DFT results

At the r2SCAN meta-GGA level, a two-dimensional crystal of SnSe₂ (+6% in-plane biaxial strain) shows an average electron effective mass of 0.38 m0.